Calculated properties

| formula | symmetry | case | method | remark | result |
|---|---|---|---|---|---|
| hydroxylated anatase TiO2(001), with 4.7 terminal OH per nm² | - | surface Ti atom (bonded to 4 O, and to O of the adsorbate; 1.6 Å below the adsorbate-free surface's top heavy atom) beside the adsorbed product of the step OH* + HCOOH → O2CH* + H2O, coverage 0.78 per nm² | r²SCAN+rVV10 | the real surface's full reconstruction is left out; the product may have lower forms | shortest Ti–O bond length 1.68 Å; max. Ti-O bond distance 2.01 Å; Ti–O(ads) bond length 2.05 Å |
| layered hexagonal AlN co-doped with 16.7 cat% Ca and 16.7 cat% Zr, held flat | - | lattice-matched in plane to wurtzite (0001), biaxially strained by +2%, one SQS supercell (Al$_{32}$Ca$_{8}$Zr$_{8}$N$_{48}$) | DFT-LDA | not checked against measurements | energy difference from the wurtzite film, E − E$_{film}$(wurtzite) 153.5 meV per formula unit |
| α-cristobalite SiO2(101) with 4.9 F per nm², then modified (O replaced by 2 F: 3.7 per nm²) | - | recoil ejection of OSiF3 from the surface, OSiF$_{3}$ with 1 O-Si bond to the surface given 13.1 eV of translational energy straight out along the normal, its O starting 2.54 Å under the highest atom, single run in a 1.63 nm² cell at 0 K | r²SCAN molecular dynamics | - | potential energy change at 11.96 fs 1.66 eV; potential energy change at 22.94 fs 3.59 eV; potential energy change at 37.41 fs 6.51 eV; potential energy change at 53.76 fs 8.49 eV; potential energy change at 80.18 fs 8.05 eV; potential energy change at 106.7 fs 8.55 eV |
| one Si atom on free-standing monolayer 1H-WSe2 with two Se vacancies, one in each face and as close as they can be | - | - | transition-state theory on RPBE-D3(0) on r²SCAN+rVV10 geometries | not checked against measurements; bonds of the sheet break open; only between two bound sites, not for getting free; leaving the opening costs more; rough, by a factor of ten or more; no tunnelling | log10 of the rate constant in s⁻¹ for crossing the barrier through the sheet from the landing site at 25 °C -16.0; log10 of the rate constant in s⁻¹ for crossing the barrier through the sheet from the landing site at 400 °C 0.1 |
| bilayer of α-In2Se3-type In2S3 (fourfold side up) on α-In2Se3-type In2S3 (fourfold side down) with its upper layer shifted 1/6 of the cell's long diagonal from AbBcA AcBbA stacking | - | at +2% biaxial strain, sites lettered from the bottom, anions in capitals, AbBcA BaCcB is at 1/3 | r²SCAN+rVV10 | not checked against measurements | relative energy ΔE (reference: AbBcA BaCcB stacking) 64.20 meV per unit cell; vertical distance between the nearest atomic planes of adjacent layers 3.309 Å; electrostatic potential of the top vacuum region relative to the bottom one -5.0 mV |
| Ta$_{4}$N$_{5}$ | I4/m, tetragonal | H interstitial migration, quantum tunneling not included, direction of highest diffusivity, approximately isotropic | r²SCAN+rVV10 + harmonic transition-state theory on rescaled r²SCAN geometries and vibrations | not checked against measurements | base-10 logarithm of the diffusivity D (m²/s) at 100 °C -32.5; base-10 logarithm of the diffusivity D (m²/s) at 400 °C -20.6; base-10 logarithm of the diffusivity D (m²/s) at 800 °C -15.0; diffusion activation energy Q (from the slope of the Arrhenius plot at 400 °C) 2.00 eV; log10 D$_{0}$ (D$_{0}$ in m²/s, T = 400 °C) -5.6 |
| α-alumina | - | defect pair of Hf at the Al position and an Al monovacancy ($\mathrm{Hf_{Al}}$–$\mathrm{V_{Al}}$), charge -1, spin 1/2, about C1 symmetry, nucleus: O with 3 Al at 1.76 to 1.84 Å, 2.7 Å from the atom with the most spin | HSE | - | a$_{iso}$(¹⁷O) -4.02 MHz; ¹⁷O anisotropic hfi parameter (A∥ − a)/2 -4.17 MHz; oxygen-17 quadrupole coupling constant (QCC) 3.87 MHz; EFG asymmetry parameter η 0.14; N↑ − N↓ in the atom's Voronoi cell 0.021 electrons; l = 0 projected spin population in the atom's PAW sphere 0.001 electrons |
| amorphous gallium-zinc oxide (1:1 Ga:Zn) | - | O atom (neighbours Ga at 1.83 Å (which has 5 O), Zn at 1.96 Å (4 O), Zn at 1.98 Å (4 O)), undefected host, quenched structure no. 3, broadening width 1 eV, energies corrected to reproduce the experimental peak in ZnO | LAK with a full core hole on r²SCAN geometries | such values missed their lab check; a learned potential made the glass | oxygen K-edge XAS onset (0.25 Mb cross-section threshold) 531.93 eV; centre of gravity of the oxygen K-edge X-ray absorption spectrum over 528–548 eV 538.57 eV; location of the 1st of 4 maxima in the O K-edge absorption cross-section 534.0 eV; O K-edge absorption peak energy (2nd of 4 peaks) 535.5 eV; O K-edge XAS peak energy E$_{peak}$ (3rd of 4) 537.2 eV; O K-edge XANES peak energy (peak 4 of 4) 545.9 eV |
| H-terminated Si(100)-(2×1) with one H per dimer atom | - | reaction Si-H* + InMe2(dmp) → Si-InMe(dmp)* + CH4 (ligand exchange on a hydrogen-ended surface; dmp = 3-dimethylaminopropyl), slab area 1.18 nm² per cell | r²SCAN+rVV10 | not checked against measurements; includes a rearrangement after desorption | effective barrier with desorption included (largest climb from any state to a later one along the reaction path) 1.23 eV |
| H-terminated Ge(100)-(2×1), one H per dimer atom, after substituting Br for 6.3 H per nm² | - | removal of one surface atom as GeBr2(g), 1.28 nm^2 surface supercell | rev-vdW-DF2//r²SCAN+rVV10 | not checked against measurements; an upper bound | E$_{removal}$ (easiest site found, any ligands from the surface) 2.72 eV |
| amorphous indium gallium zinc oxide with an atomic ratio of In:Ga:Zn = 3:1:1 | - | O atom (bonded to 3 In at 2.08 to 2.26 Å), melt-quench model no. 5, without defects | r²SCAN with semicore states | such values missed their lab check; a learned potential made the glass | ¹⁷O NMR quadrupolar coupling parameter C_Q -3.99 MHz |
| hexagonal lanthanum oxide | P$\bar{3}$m1, trigonal | defect pair of Ge at the La position and Y at the La position ($\mathrm{Ge_{La}}$–$\mathrm{Y_{La}}$), charge 0, spin 1/2, about Cs symmetry, nucleus: Y with 7 O at 2.24 to 2.55 Å, part of the defect, 3.41 Å from the atom with the most spin | r²SCAN on HSE06 geometries | this charge is never the stable one | N↑ − N↓ in the atom's Voronoi cell 0.004 electrons |
| tungsten carbide | P$\bar{6}$m2, hexagonal | randomly placed Mo atoms on W sites, c = 11.8/100 per lattice site, or 24% relative to W sites only, static ions, directional average | PBEsol + Kubo-Greenwood | the extrapolation to zero broadening is over 20% unsure; unreliable and perhaps mostly an artifact, as the method gives even the perfect crystal a sizable resistivity; spin-orbit coupling, which is left out, could raise it; functionals differ widely on it | residual resistivity ρ$_{0}$ 3.4 micro-ohm cm; specific residual resistivity of the defects ρ$_{0}$/c 0.29 μΩ cm per % of sites |
| amorphous indium-gallium oxide (2:1 In:Ga) | - | O atom (bonded to 4 In; 3.42 Å from the defect) at an O vacancy (charge +2; the missing O was bonded to 3 In; nearest metals In at 2.2 Å, In at 2.3 Å, In at 2.5 Å, In at 3.4 Å and In at 3.4 Å) | r²SCAN | such values missed their lab check; a learned potential made the glass | ¹⁷O NMR quadrupolar coupling parameter C_Q -2.44 MHz; EFG asymmetry parameter η 0.40 |
| Rh(acac)(cod) adsorbed on Rh(100) | - | acac: acetylacetonate, cod: 1,5-cyclooctadiene | rev-vdW-DF2 | some starts fell apart, so it may be short-lived | ΔE$_{ZPE}$ upon adsorption -0.12 eV; net atoms-in-molecules (AIM) charge of the adsorbate -0.36 e; Δφ on adsorption at 1.82 nm² per adsorbate -1.16 eV; harmonic ν$_{max}$ of the adsorbate 3058 1/cm |
| regular Si-Si bond with added H and OH near the interface of SiO2 on Si0.5Ge0.5(001) strained to Si | - | in the Si$_{0.5}$Ge$_{0.5}$, 1.6 Å away from interface 1 | r²SCAN | one site in one model; a lower structure may be missing; its depth differs with its charge; not checked against measurements | ΔE$_{pass}$ vs. H$_{2}$ and O$_{2}$ molecules, Fermi level at the Si$_{0.5}$Ge$_{0.5}$ midgap (exothermic < 0) -2.83 eV; passivation reaction energy (negative if exothermic) from H2O (Fermi level at mid-gap of Si0.5Ge0.5) -0.35 eV |
| 4H-SiC(0001) with one H per top Si atom, after an uptake of 3.1 HCl nm⁻² | - | 0.98 nm^2 surface supercell | r²SCAN+rVV10 | a rebuilt layer, which a real surface needn't reach; on the hexagonally stacked one of this polytype's two terraces; this method missed its lab check on level shifts | ΔV$_{vac}$ relative to the unmodified surface, referenced to the bulk-like potential in the slab interior 0.08 eV |
| amorphous indium-zinc oxide (1:3 In:Zn) | - | H atom (of a hydroxyl; nearest O at 0.978 and 1.75 Å; its O has Zn at 1.99 Å (which has 4 O), In at 2.22 Å (4 O), Zn at 2.42 Å (5 O)) at interstitial H (charge -1; as a hydroxyl; nearest metals Zn at 2.5 Å, In at 2.5 Å, Zn at 2.6 Å, In at 2.7 Å and Zn at 2.7 Å) | LAK on r²SCAN geometries | such values missed their lab check, which had only other elements; a learned potential made the glass; it may ionize in a larger cell; metals trap two of the electrons, and in HSE06 such forms are almost never as stable as charge +1 | ²H quadrupole coupling constant C_Q 0.246 MHz; EFG asymmetry parameter η 0.03 |
| an O vacancy in amorphous In-Nb oxide (In:Nb = 5:1) | - | Fermi level at the conduction band minimum, against ½O2 | HSE | a learned potential made the glass; not checked against measurements; single trapped electrons weren't searched, and may be lower in hybrids; some of its traps are shallow in r2SCAN, and may ionise in a larger cell; at some sites another trap is over 1 eV lower | SD of E$_{form}$ over sites (charge state 0) 0.64 eV |
| amorphous In-Ga-Zn oxide (In:Ga:Zn = 1:1:2) | - | Zn atom (bonded to 5 O; 3.86 Å from the defect) at an O vacancy with one H 2.2 Å away (charge -1; as H on metal; the missing O was bonded to 2 Ga and 1 Zn; the metals nearest to the vacant site are Ga at 1.6 Å, Zn at 1.7 Å, Ga at 2.7 Å, Zn at 3.1 Å and Zn at 3.2 Å) | LAK on r²SCAN geometries | such values missed their lab check; a learned potential made the glass; metals trap two of the electrons, and in HSE06 such forms are almost never as stable as charge +1; includes a lasting rearrangement of the glass | electric quadrupole interaction constant C_Q(⁶⁷Zn) 21.2 MHz |
| an O vacancy in amorphous In-Mg oxide (In:Mg = 5:1) | - | mean over sites, Fermi level at the conduction band minimum, against ½O2 | r²SCAN | a learned potential made the glass; not checked against measurements | E$_{f}$ (q = +2) 2.20 eV |
| OH-terminated amorphous InGaZnO$_{4}$ (6.9 OH nm⁻²) | - | band of the bend of OH bonded to two Zn (one mode per cell) at the reacting site before the step O-H* + TiCl4 → O-TiCl3* + HCl, supercell cross-section 1.2 nm² | rev-vdW-DF2 | such values missed their lab check in r2SCAN+rVV10; one small patch, and a learned potential made the glass | harmonic normal-mode frequency 887 1/cm |
| O vacancy near the Si$_{4}$O$_{5}$N$_{2}$-on-Si(001) interface after H addition to the defect | - | a-Si$_{4}$O$_{5}$N$_{2}$ side of interface 1, d = 0.6 Å | HSE | one site in one model; shallow levels aren't counted | ground-state charge state in the p-type limit (E$_{F}$ at the Si VBM) 1 e; charge state of lowest formation energy at the Si conduction band minimum -1 e |
| titanium | P6$_{3}$/mmc, hexagonal | free-standing 0.67 nm thick (10-11) film, 6 atomic layers, both surfaces Ti-terminated and cleaved 0.37 Å above the next layer, T = 300 K, transport along [1$\bar{2}$10] | r²SCAN | not checked against measurements; magnetic here, unlike the bulk, perhaps spuriously; functionals differ widely on its moments; very sensitive to the Fermi level | ballistic conductance per unit width at E − E$_{F}$ = -0.2 eV 4.77 G₀/nm; ballistic conductance per unit width at E − E$_{F}$ = -0.1 eV 5.64 G₀/nm; ballistic conductance per unit width at E − E$_{F}$ = +0.1 eV 4.18 G₀/nm; ballistic conductance per unit width at E − E$_{F}$ = +0.2 eV 3.77 G₀/nm |
| B_Si–H complex near the Si(001)/SiO$_{2}$ interface | - | distance from interface 1 into the Si: 0.6 Å | r²SCAN | one site in one model; not checked against measurements | energy gain on capture of a free H atom (positive if bound) without change of the charge state +1 1.89 eV; energy gain on capture of a free H atom (positive if bound) without change of the charge state 0 3.23 eV; energy gain on capture of a free H atom (positive if bound) without change of the charge state -1 0.80 eV; dissociation energy to release a free H atom with the Fermi level at the VBM of Si (positive if bound) 3.23 eV; binding energy E$_{b}$ with respect to a free H atom (E$_{F}$ at Si mid-gap, E$_{b}$ > 0 if bound) 3.23 eV; H binding energy with respect to the isolated atom, Fermi energy at the conduction-band edge of Si (positive if binding is favourable) 2.87 eV |
| amorphous indium-zinc oxide (1:5 In:Zn) | - | O atom (bonded to 4 Zn; 2.73 Å from the defect) at an O vacancy holding two H (charge 0; as two H on metals; the missing O was bonded to 4 Zn; nearest metals Zn at 1.7 Å, Zn at 2.0 Å, Zn at 2.1 Å, Zn at 2.6 Å and In at 3.1 Å) | LAK on r²SCAN geometries | such values missed their lab check; a learned potential made the glass | ¹⁷O NMR quadrupolar coupling parameter C_Q 4.19 MHz |
| aqueous Si–N bond cleavage in Si(NHSiH$_{3}$)$_{2}$F-NHSiH$_{3}$ (Si3N4 cluster model) by H2O with the assistance of H$_{3}$PO$_{4}$ | - | 3 additional explicit H₂O, etchant at 1 mol L⁻¹, associative reaction path | ωB97M-V/C-PCM//B3LYP-D4 | this method missed its lab check | ΔG(TS7) vs. separated reactants, Si–N bond breaking, T = 25 °C 48.4 kJ mol⁻¹ |
| ordered Hf$_{0.5}$Zr$_{0.5}$O$_{2}$ | Pc, monoclinic | defect pair of C at the O position and C at the O position ($\mathrm{C_{O}}$–$\mathrm{C_{O}}$), polar orthorhombic phase, Hf and Zr in alternate (001) planes, charge +1, spin 1/2, on the O site with 2 Hf and 2 Zr at a mean 2.19 Å and the O site with 2 Hf and 2 Zr at a mean 2.19 Å, about C1 symmetry, nucleus: Zr with 6 O at 1.97 to 2.43 Å and 2 C at 2.28 to 2.32 Å, 2.28 Å from the atom with the most spin | PBEsol on HSE06 geometries | hardly checked against measurements for such a metal; this charge is never the stable one; much of the isotropic part may be the PAW potential's error; the isotropic part is numerically unsure by about 3 MHz; the orbital term is left out, and may be large; the isotropic part lacks core polarization | ⁹¹Zr Fermi contact term A$_{iso}$ 20.4 MHz |
| the aqueous cleavage of the Si-O bond of SiF3-OAl(OH)2(H2O) (a cluster model of a silicate of Al) by HF with H3O⁺ | - | 3 further explicit waters, etchant at 1 mol/L, its parts already together, associative path | ωB97M-V/C-PCM//B3LYP-D4 | this method missed its lab check; the change with temperature is unreliable; the metal has fewer neighbors than in many solids, so may react far more easily than its film; the metal may hold too few waters; forms with a further bridge, which can be much lower, were left out | decadic logarithm of the Eyring–Polanyi rate per bond in s⁻¹ at 80 °C with the pre-formed etchant complex at 1 mol dm⁻³ 6.4 |
| inner-sphere complex formation in water ([Cr(H$_{2}$O)$_{6}$]³⁺ + Br⁻ ⇌ [CrBr(H$_{2}$O)$_{5}$]²⁺ + H$_{2}$O) | - | - | PBE0-D3(BJ)/SMD//B3LYP-D4 with 12 explicit outer waters | the same calculation in ωB97M-V/SMD missed its lab check; the method's mean absolute error on like measurements is 3.3 log units | lg K for complex formation at 25 °C -2.3 |
| hafnon (hafnium silicate) | - | defect pair of F at the O position and Ti at the Hf position ($\mathrm{F_{O}}$–$\mathrm{Ti_{Hf}}$), q = +1 | r²SCAN | - | mean Bader charge on 2 O atoms at 1.9 Å from the defect centre -1.46 e; mean Bader charge on 2 O atoms at 2.1 Å from the defect centre -1.44 e; net atomic charge from Bader analysis for one Si atom 2.2 Å from the center of the defect 3.19 e; net atomic charge from Bader analysis for one Hf atom 2.9 Å from the center of the defect 2.74 e; net atomic charge from Bader analysis for one O atom 3.0 Å from the center of the defect -1.41 e; mean Bader charge on 2 O atoms at 3.2 Å from the defect centre -1.42 e |
| platinum silicide | Pnma, orthorhombic | O at a vacancy of Pt near Pt on Si's site | r²SCAN | not checked against measurements; the crystal distorts easily, so it may depend on the cell; may not be converged with the cell's size; may depend on the cell's size | formation energy relative to that of off-center O on Si's site -0.82 eV |